Calculated properties

Task: estimate the WC result for Ag$_3$Ni (space group P4/mmm) (-1.5% uniaxial strain along [110], other dimensions held) (remark: doubtful).
Answer: electronic density of states near the Fermi level (within about 0.2 eV) 0.546 states/eV per atom

Task: estimate the GGA-PBE result for ordered PbZr$_{0.5}$Ti$_{0.5}$O$_3$ (space group P4/mmm) (at 6 GPa) (remark: doubtful).
Answer: electron band mass 0.77 m_0